Simulation summary

Al2GeS4 (space group Cccm) was studied in r2SCAN meta-GGA, where its d_NN(Al–S) equals 2.25 Å and its d_NN(Ge–S) equals 2.93 Å.
Within r2SCAN meta-GGA, Cr5B6 (space group Cmmm) is found to have a B–B nearest-neighbor distance of 1.71 Å and a d_NN(Cr–B) of 2.14 Å.